DFT results

optB86b-vdW run on a bilayer of WSSe (Se-W-S from the bottom) on WSSe (S-W-Se from the bottom) midway between AbA BaB and AbA CbC stacking, sites lettered from the bottom, anions in capitals (remark: not checked against measurements; sensitive to the choice of valence shells) finished: energy relative to AbA BaB stacking = 26.42 meV per unit cell, interlayer spacing between the facing atomic planes = 3.379 Å
LDA run on antiparallel bilayer of WSe2 in AbA CbC stacking, stacking order: bottom → top, anions: uppercase (remark: not checked against measurements) finished: energy relative to AbA BaB stacking = 37.46 meV per unit cell, interlayer spacing between the facing atomic planes = 3.235 Å, interlayer shear mode of rigid layers = 9.1 cm-1, interlayer breathing mode of rigid layers = 21.4 cm-1
r2SCAN+rVV10 run on a bilayer of MoSSe (Se-Mo-S from the bottom) on MoSe2 with its upper layer shifted 7/12 of the cell's long diagonal from AbA AcA stacking, sites lettered from the bottom, anions in capitals, strained to a common lattice, AbA BaB is at 1/3 (remark: not checked against measurements) finished: energy relative to AbA BaB stacking = 25.07 meV per unit cell, interlayer spacing between the facing atomic planes = 3.411 Å, electrostatic potential step (vacuum above minus below) = -724.6 mV
rev-vdW-DF2 in Quantum ESPRESSO on VASP's geometries run on a bilayer of MoSSe (Se-Mo-S from the bottom) on WSe2 midway between AbA BaB and AbA CbC stacking, sites lettered from the bottom, anions in capitals, strained to a common lattice (remark: not checked against measurements; sensitive to the choice of valence shells) finished: energy relative to AbA BaB stacking = 22.62 meV per unit cell
rev-vdW-DF2 run on a bilayer of H-MoSTe (Te-Mo-S from the bottom) on MoSe2 in AbA CbC stacking, sites lettered from the bottom, anions in capitals, strained to a common lattice (remark: not checked against measurements; sensitive to the choice of valence shells) finished: energy relative to AbA BaB stacking = 38.84 meV per unit cell, interlayer spacing between the facing atomic planes = 3.510 Å
r2SCAN+rVV10 run on bilayer of H-WSTe (Te-W-S from the bottom) on WSe2 in AbA AcA stacking, stacking listed bottom to top, anions in uppercase, layers strained to a common in-plane lattice constant (remark: not checked against measurements) finished: energy relative to AbA BaB stacking = 75.64 meV per unit cell, interlayer spacing between the facing atomic planes = 4.022 Å, electrostatic potential step (vacuum above minus below) = -1414.3 mV
optB86b-vdW run on a bilayer of H-WSTe (S-W-Te from the bottom) on MoSe2 in AbA CbC stacking, sites lettered from the bottom, anions in capitals, strained to a common lattice (remark: not checked against measurements; sensitive to the choice of valence shells) finished: energy relative to AbA BaB stacking = 10.22 meV per unit cell, interlayer spacing between the facing atomic planes = 3.107 Å
optB86b-vdW run on antiparallel bilayer of MoS2 midway between AbA BaB and AbA CbC stacking, stacking order: bottom → top, anions: uppercase (remark: not checked against measurements; sensitive to the choice of valence shells) finished: energy relative to AbA BaB stacking = 20.16 meV per unit cell, interlayer spacing between the facing atomic planes = 3.185 Å
HSE06-D3(BJ) on r2SCAN+rVV10 geometries run on bilayer of WSSe (Se-W-S from the bottom) on MoSSe (Se-Mo-S from the bottom) in AbA CbC stacking, stacking listed bottom to top, anions in uppercase, layers strained to a common in-plane lattice constant (remark: not checked against measurements; sensitive to the layer spacing, which this method didn't relax) finished: energy relative to AbA BaB stacking = 26.91 meV per unit cell